Relaxed structures from a DFT study of Mo substituting for Al at the Σ5 (310)[001] symmetric tilt grain boundary in CsCl-type IrAl

They can include metastable forms and reference structures, such as a clean host or a free molecule. Learned potentials proposed many of the starting structures, and made any amorphous part.

A slab (Al77Ir78Mo), relaxed in r2SCAN with the first 24 atoms held:
156
Lattice="8.9808 0 0 0 9.4666 0 0 0 38.58" pbc="T T F"
Al 1.499 7.913 16.852
Al 4.492 7.913 16.852
Al 7.486 7.913 16.852
Al 1.499 1.309 17.515
Al 4.492 1.309 17.515
Al 7.486 1.309 17.515
Ir 0.002 5.98 17.542
Ir 2.995 5.98 17.542
Ir 5.989 5.98 17.542
Al 1.499 4.112 18.808
Al 4.492 4.112 18.808
Al 7.486 4.112 18.808
Ir 0.002 9.014 18.815
Ir 2.995 9.014 18.815
Ir 5.989 9.014 18.815
Al 1.499 1.297 20.113
Al 4.492 1.297 20.113
Al 7.486 1.297 20.113
Ir 0.002 5.979 20.097
Ir 2.995 5.979 20.097
Ir 5.989 5.979 20.097
Al 1.499 7.908 20.777
Al 4.492 7.908 20.777
Al 7.486 7.908 20.777
Al 1.501 5.066 6.491
Al 4.495 5.066 6.491
Al 7.488 5.067 6.49
Ir 0.005 3.242 7.345
Ir 2.999 3.242 7.345
Ir 5.993 3.242 7.345
Al 1.5 1.298 8.037
Al 4.494 1.298 8.037
Al 7.488 1.298 8.037
Ir 0.003 6.148 8.191
Ir 2.997 6.148 8.191
Ir 5.99 6.148 8.191
Al 1.5 4.262 9.11
Al 4.494 4.262 9.11
Al 7.487 4.262 9.11
Ir 0.002 8.996 9.115
Ir 2.995 8.996 9.115
Ir 5.989 8.996 9.115
Al 1.5 7.114 9.977
Al 4.493 7.114 9.977
Al 7.487 7.114 9.977
Ir 0.003 2.337 10.098
Ir 2.997 2.337 10.098
Ir 5.991 2.337 10.098
Al 1.5 0.415 10.931
Al 4.493 0.415 10.931
Al 7.487 0.415 10.931
Ir 0.003 5.187 11.028
Ir 2.997 5.187 11.028
Ir 5.99 5.188 11.028
Al 1.5 3.264 11.93
Al 4.493 3.264 11.929
Al 7.487 3.264 11.929
Ir 0.002 7.991 11.965
Ir 2.996 7.991 11.965
Ir 5.99 7.991 11.965
Ir 0.002 1.347 12.908
Ir 2.996 1.347 12.907
Ir 5.99 1.347 12.908
Al 1.499 6.108 12.904
Al 4.493 6.108 12.904
Al 7.487 6.108 12.904
Ir 0.002 4.191 13.834
Ir 2.996 4.191 13.834
Ir 5.99 4.191 13.834
Al 1.499 8.907 13.83
Al 4.493 8.907 13.831
Al 7.486 8.907 13.831
Al 1.499 2.3 14.801
Al 4.493 2.3 14.801
Al 7.486 2.3 14.801
Ir 0.002 7.036 14.795
Ir 2.996 7.036 14.796
Ir 5.989 7.036 14.796
Ir 0.002 0.339 15.744
Ir 2.996 0.339 15.743
Ir 5.989 0.338 15.744
Al 1.499 5.124 15.733
Al 4.493 5.124 15.734
Al 7.486 5.124 15.734
Ir 0.003 3.208 16.716
Ir 2.996 3.208 16.716
Ir 5.99 3.208 16.715
Ir 0.002 3.202 20.906
Ir 2.995 3.202 20.906
Ir 5.989 3.202 20.902
Ir 0.003 0.329 21.892
Ir 2.995 0.329 21.892
Ir 5.989 0.329 21.887
Al 1.499 5.12 21.894
Al 4.492 5.121 21.894
Al 7.486 5.121 21.894
Al 1.499 2.293 22.809
Al 4.492 2.294 22.808
Al 7.486 2.294 22.808
Ir 0.003 7.029 22.86
Ir 2.995 7.029 22.86
Ir 5.989 7.028 22.855
Ir 0.003 4.183 23.791
Ir 2.995 4.183 23.791
Ir 5.99 4.184 23.787
Al 1.499 8.889 23.811
Al 4.493 8.89 23.805
Al 7.486 8.89 23.805
Ir 0.004 1.343 24.71
Ir 2.995 1.343 24.711
Ir 5.989 1.344 24.703
Al 1.499 6.095 24.739
Al 4.492 6.097 24.733
Al 7.487 6.097 24.733
Al 1.499 3.258 25.679
Al 4.495 3.259 25.673
Al 7.485 3.259 25.673
Ir 0 7.986 25.718
Ir 2.998 7.985 25.718
Ir 5.989 7.981 25.703
Al 4.503 0.426 26.642
Al 7.476 0.426 26.642
Ir 3.003 5.144 26.617
Ir 8.976 5.144 26.616
Ir 5.989 5.152 26.605
Al 1.5 0.419 26.661
Ir -0.001 2.332 27.533
Ir 3.001 2.332 27.534
Ir 5.99 2.346 27.53
Al 1.5 7.024 27.639
Al 4.505 7.04 27.663
Al 7.474 7.04 27.662
Ir 0.003 8.964 28.543
Ir 2.995 8.963 28.544
Ir 5.989 8.977 28.499
Al 1.499 4.271 28.575
Al 4.511 4.28 28.58
Al 7.468 4.279 28.579
Al 4.508 1.443 29.476
Al 7.471 1.443 29.475
Al 1.499 1.471 29.485
Ir 0.01 6.158 29.498
Ir 2.988 6.158 29.498
Ir 5.99 6.174 29.493
Ir 3.008 3.344 30.374
Ir 5.99 3.324 30.383
Ir 8.97 3.344 30.373
Mo 1.497 7.958 30.52
Al 4.5 7.916 30.626
Al 7.479 7.915 30.628
Ir 2.999 0.446 31.263
Ir 5.989 0.43 31.253
Ir 8.977 0.447 31.262
Al 1.498 2.299 32.078
Al 4.509 2.282 32.099
Al 7.47 2.283 32.1

A slab (Al77Ir78Mo), relaxed in r2SCAN with the first 24 atoms held:
156
Lattice="8.9808 0 0 0 9.4666 0 0 0 38.58" pbc="T T F"
Al 1.499 7.913 16.852
Al 4.492 7.913 16.852
Al 7.486 7.913 16.852
Al 1.499 1.309 17.515
Al 4.492 1.309 17.515
Al 7.486 1.309 17.515
Ir 0.002 5.98 17.542
Ir 2.995 5.98 17.542
Ir 5.989 5.98 17.542
Al 1.499 4.112 18.808
Al 4.492 4.112 18.808
Al 7.486 4.112 18.808
Ir 0.002 9.014 18.815
Ir 2.995 9.014 18.815
Ir 5.989 9.014 18.815
Al 1.499 1.297 20.113
Al 4.492 1.297 20.113
Al 7.486 1.297 20.113
Ir 0.002 5.979 20.097
Ir 2.995 5.979 20.097
Ir 5.989 5.979 20.097
Al 1.499 7.908 20.777
Al 4.492 7.908 20.777
Al 7.486 7.908 20.777
Mo 1.501 5.136 6.392
Al 4.51 5.104 6.418
Al 7.474 5.103 6.418
Ir 3.006 3.303 7.339
Ir 5.993 3.252 7.334
Ir 8.98 3.304 7.34
Al 4.48 1.293 8.012
Al 7.502 1.294 8.014
Al 1.501 1.324 8.063
Ir 0.018 6.145 8.153
Ir 2.983 6.144 8.152
Ir 5.991 6.161 8.178
Al 1.501 4.26 9.13
Al 4.516 4.272 9.11
Al 7.467 4.272 9.111
Ir 3.003 8.984 9.101
Ir 5.991 9.014 9.103
Ir 8.978 8.984 9.101
Al 1.5 7.113 9.984
Al 4.507 7.126 9.985
Al 7.475 7.126 9.985
Ir 0.002 2.335 10.084
Ir 3 2.335 10.084
Ir 5.991 2.34 10.086
Al 1.5 0.411 10.92
Al 4.491 0.417 10.925
Al 7.489 0.417 10.925
Ir 3.002 5.198 11.021
Ir 5.99 5.196 11.027
Ir 8.98 5.198 11.021
Al 1.5 3.264 11.924
Al 4.495 3.264 11.924
Al 7.485 3.263 11.924
Ir 0.002 7.992 11.963
Ir 2.996 7.993 11.963
Ir 5.99 7.996 11.965
Ir 0.003 1.35 12.901
Ir 5.99 1.349 12.901
Ir 2.996 1.35 12.901
Al 1.499 6.111 12.907
Al 4.493 6.112 12.909
Al 7.487 6.112 12.908
Ir 0.003 4.191 13.827
Ir 2.996 4.191 13.827
Ir 5.99 4.192 13.83
Al 1.499 8.91 13.83
Al 4.491 8.911 13.832
Al 7.488 8.911 13.832
Al 1.499 2.298 14.798
Al 4.494 2.3 14.798
Al 7.486 2.299 14.798
Ir 0.002 7.037 14.794
Ir 2.996 7.037 14.794
Ir 5.989 7.038 14.796
Ir 0.002 0.34 15.743
Ir 2.995 0.34 15.743
Ir 5.989 0.34 15.742
Al 1.499 5.126 15.732
Al 4.493 5.124 15.733
Al 7.486 5.125 15.733
Ir 0.004 3.208 16.712
Ir 2.994 3.208 16.712
Ir 5.989 3.208 16.715
Ir 0.001 3.204 20.903
Ir 2.996 3.204 20.903
Ir 5.989 3.203 20.904
Ir 0.002 0.332 21.89
Ir 2.995 0.332 21.89
Ir 5.989 0.331 21.89
Al 1.499 5.121 21.896
Al 4.493 5.121 21.896
Al 7.486 5.121 21.896
Al 1.499 2.297 22.81
Al 4.493 2.296 22.81
Al 7.486 2.296 22.81
Ir 0.002 7.03 22.853
Ir 2.996 7.03 22.853
Ir 5.989 7.03 22.853
Ir 0.002 4.184 23.789
Ir 2.996 4.184 23.789
Ir 5.989 4.184 23.79
Al 1.499 8.891 23.808
Al 4.492 8.891 23.808
Al 7.486 8.891 23.808
Ir 0.002 1.347 24.709
Ir 2.996 1.347 24.709
Ir 5.989 1.347 24.708
Al 1.499 6.099 24.734
Al 4.493 6.099 24.734
Al 7.486 6.099 24.734
Al 1.499 3.261 25.683
Al 4.493 3.261 25.683
Al 7.486 3.261 25.683
Ir 0.002 7.982 25.703
Ir 2.996 7.982 25.702
Ir 5.989 7.982 25.703
Ir 0.002 5.151 26.605
Ir 2.996 5.151 26.605
Ir 5.989 5.152 26.605
Al 1.499 0.423 26.651
Al 4.493 0.423 26.651
Al 7.486 0.423 26.651
Ir 0.003 2.341 27.537
Ir 2.996 2.341 27.537
Ir 5.99 2.341 27.537
Al 1.499 7.04 27.66
Al 4.493 7.04 27.66
Al 7.487 7.04 27.66
Ir 0.003 8.967 28.494
Ir 2.996 8.967 28.494
Ir 5.99 8.967 28.494
Al 1.499 4.287 28.592
Al 4.493 4.287 28.592
Al 7.486 4.287 28.592
Al 1.5 1.417 29.47
Al 4.493 1.417 29.47
Al 7.487 1.417 29.47
Ir 0.002 6.163 29.474
Ir 2.995 6.163 29.474
Ir 5.989 6.163 29.474
Ir 0.003 3.307 30.367
Ir 2.997 3.307 30.367
Ir 5.99 3.307 30.367
Al 1.5 7.923 30.558
Al 4.493 7.923 30.558
Al 7.487 7.923 30.558
Ir 0.004 0.409 31.243
Ir 2.997 0.409 31.243
Ir 5.991 0.409 31.243
Al 1.5 2.237 32.082
Al 4.494 2.237 32.082
Al 7.487 2.237 32.082

A slab (Al77Ir78Mo, net moment 1.1 μB), relaxed in r2SCAN with the first 24 atoms held:
156
Lattice="8.9808 0 0 0 9.4666 0 0 0 38.58" pbc="T T F"
Al 1.499 7.913 16.852
Al 4.492 7.913 16.852
Al 7.486 7.913 16.852
Al 1.499 1.309 17.515
Al 4.492 1.309 17.515
Al 7.486 1.309 17.515
Ir 0.002 5.98 17.542
Ir 2.995 5.98 17.542
Ir 5.989 5.98 17.542
Al 1.499 4.112 18.808
Al 4.492 4.112 18.808
Al 7.486 4.112 18.808
Ir 0.002 9.014 18.815
Ir 2.995 9.014 18.815
Ir 5.989 9.014 18.815
Al 1.499 1.297 20.113
Al 4.492 1.297 20.113
Al 7.486 1.297 20.113
Ir 0.002 5.979 20.097
Ir 2.995 5.979 20.097
Ir 5.989 5.979 20.097
Al 1.499 7.908 20.777
Al 4.492 7.908 20.777
Al 7.486 7.908 20.777
Mo 1.501 5.122 6.406
Al 4.51 5.101 6.413
Al 7.474 5.099 6.413
Ir 5.993 3.248 7.336
Ir 3.017 3.293 7.34
Ir 8.969 3.294 7.341
Al 4.495 1.282 8.008
Al 7.486 1.283 8.01
Al 1.502 1.324 8.063
Ir 0.003 6.148 8.152
Ir 2.998 6.148 8.152
Ir 5.991 6.161 8.181
Al 1.501 4.264 9.12
Al 4.516 4.272 9.11
Al 7.466 4.272 9.11
Ir 3.004 8.985 9.101
Ir 5.99 9.004 9.111
Ir 8.976 8.985 9.101
Al 1.5 7.113 9.976
Al 4.506 7.123 9.991
Al 7.475 7.123 9.991
Ir 0.002 2.335 10.084
Ir 2.999 2.336 10.084
Ir 5.991 2.337 10.088
Al 1.5 0.411 10.918
Al 4.49 0.417 10.926
Al 7.49 0.417 10.926
Ir 0.001 5.197 11.02
Ir 3 5.197 11.021
Ir 5.99 5.194 11.03
Al 1.5 3.264 11.922
Al 4.495 3.264 11.924
Al 7.486 3.263 11.923
Ir 0.003 7.993 11.963
Ir 2.995 7.993 11.963
Ir 5.99 7.995 11.97
Ir 0.003 1.349 12.902
Ir 5.989 1.349 12.902
Ir 2.996 1.35 12.901
Al 1.499 6.11 12.905
Al 4.492 6.111 12.908
Al 7.488 6.111 12.908
Ir 0.003 4.191 13.827
Ir 2.996 4.191 13.828
Ir 5.99 4.192 13.83
Al 1.499 8.91 13.829
Al 4.49 8.91 13.832
Al 7.489 8.91 13.832
Al 1.499 2.298 14.798
Al 4.493 2.3 14.798
Al 7.486 2.3 14.798
Ir 0.002 7.037 14.794
Ir 2.996 7.037 14.795
Ir 5.989 7.037 14.797
Ir 0.002 0.34 15.743
Ir 2.995 0.34 15.743
Ir 5.989 0.34 15.742
Al 1.499 5.125 15.732
Al 4.493 5.124 15.732
Al 7.486 5.124 15.732
Ir 0.004 3.208 16.712
Ir 2.994 3.208 16.712
Ir 5.989 3.208 16.715
Ir 0.001 3.204 20.903
Ir 2.996 3.204 20.903
Ir 5.989 3.203 20.905
Ir 0.002 0.332 21.89
Ir 2.995 0.332 21.89
Ir 5.989 0.331 21.89
Al 1.499 5.121 21.896
Al 4.493 5.121 21.896
Al 7.486 5.121 21.896
Al 1.499 2.297 22.81
Al 4.493 2.297 22.81
Al 7.486 2.296 22.81
Ir 0.002 7.03 22.853
Ir 2.996 7.03 22.853
Ir 5.989 7.03 22.853
Ir 0.002 4.184 23.789
Ir 2.996 4.184 23.789
Ir 5.989 4.184 23.79
Al 1.499 8.891 23.808
Al 4.492 8.891 23.808
Al 7.486 8.891 23.808
Ir 0.002 1.347 24.709
Ir 2.996 1.347 24.709
Ir 5.989 1.347 24.708
Al 1.499 6.099 24.734
Al 4.493 6.099 24.734
Al 7.486 6.099 24.734
Al 1.499 3.261 25.683
Al 4.493 3.261 25.683
Al 7.486 3.261 25.683
Ir 0.002 7.982 25.703
Ir 2.996 7.982 25.703
Ir 5.989 7.982 25.703
Ir 0.002 5.152 26.605
Ir 2.996 5.152 26.605
Ir 5.989 5.152 26.606
Al 1.499 0.423 26.651
Al 4.493 0.423 26.651
Al 7.487 0.423 26.651
Ir 0.003 2.341 27.537
Ir 2.996 2.341 27.537
Ir 5.99 2.341 27.537
Al 1.499 7.04 27.66
Al 4.493 7.04 27.661
Al 7.487 7.04 27.661
Ir 0.003 8.967 28.494
Ir 2.996 8.967 28.494
Ir 5.99 8.967 28.494
Al 1.499 4.287 28.592
Al 4.493 4.287 28.592
Al 7.486 4.287 28.592
Al 1.5 1.417 29.471
Al 4.493 1.417 29.471
Al 7.487 1.417 29.471
Ir 0.002 6.163 29.474
Ir 2.995 6.163 29.474
Ir 5.989 6.163 29.475
Ir 0.003 3.307 30.368
Ir 2.997 3.307 30.368
Ir 5.99 3.307 30.368
Al 1.5 7.923 30.559
Al 4.493 7.923 30.559
Al 7.487 7.923 30.559
Ir 0.004 0.409 31.243
Ir 2.997 0.409 31.243
Ir 5.991 0.409 31.243
Al 1.5 2.237 32.083
Al 4.494 2.237 32.083
Al 7.487 2.237 32.083
